Simulation summary

URuGa$_{5}$ (space group P4/mmm), gold replacing ruthenium (Au$_{Ru}$), 25% Au doping
functional: DFT (PBEsol)
remark: not the ground state; doubtful
density of states within about 0.4 eV of the Fermi level: 0.877 states/eV per atom
largest spin moment on one atom: 0.002 μB
spin polarisation near the Fermi level: -0.37 %

ScHf2Zn9 (space group C2/m), Cd substituting for Zn (site 2 of 3), 1 in 27
functional: HSEsol
density of states within about 0.4 eV of the Fermi level: 0.493 states/eV per atom

Al$_{5}$N$_{4}$P (space group I$\bar{4}$m2), neutral nitrogen vacancy (V$_{N}$) (site 1 of 2), 50 atoms/cell
functional: DFT (PBEsol)
density of states within about 0.4 eV of the Fermi level: 0.117 states/eV per atom

SrMg$_{7}$Al$_{5}$ (space group Cm), neutral magnesium vacancy (V$_{Mg}$) (next to 5 Al, 8 Mg and 1 Sr), 26 atoms/cell
functional: OFR2
density of states within about 0.4 eV of the Fermi level: 0.414 states/eV per atom

TaPt$_{4}$ (space group I4/m)
functional: DFT (PBEsol)
density of states within about 0.4 eV of the Fermi level: 0.972 states/eV per atom
shear modulus (Hill average): 106.1 GPa
Young's modulus (Hill average): 283.4 GPa
elastic constant C11: 410.8 GPa
elastic constant C12: 210.6 GPa
elastic constant C13: 237.4 GPa

Pd$_{2}$Al (space group Pnma), lithium replacing aluminum (Li$_{Al}$), site fraction 1/8
functional: HSE12s
density of states within about 0.4 eV of the Fermi level: 0.280 states/eV per atom

Ba$_{3}$Pt$_{7}$B$_{2}$ (space group C2/m)
functional: HSE12
density of states within about 0.4 eV of the Fermi level: 0.193 states/eV per atom

CaNbSi$_{2}$O$_{7}$ (space group C2)
functional: HSE06 hybrid DFT
density of states within about 0.4 eV of the Fermi level: 0.241 states/eV per atom

HfW$_{3}$N$_{2}$ (space group P4mm)
functional: vdW-DF
density of states within about 0.4 eV of the Fermi level: 0.320 states/eV per atom

HfTaNbC3 (space group P4mm), neutral C vacancy (next to 1 Hf, 4 Nb and 1 Ta), 48-atom cell
functional: DFT (PBEsol)
density of states within about 0.4 eV of the Fermi level: 0.296 states/eV per atom

Ti4Ga2CN (space group P-3m1), Pb substituting for Ti (next to 3 C), 1 in 16
functional: r2SCAN meta-GGA
density of states within about 0.4 eV of the Fermi level: 0.405 states/eV per atom

Ni$_{3}$Sn$_{4}$ (space group R$\bar{3}$m)
functional: vdW-DF3-opt2
density of states within about 0.4 eV of the Fermi level: 0.416 states/eV per atom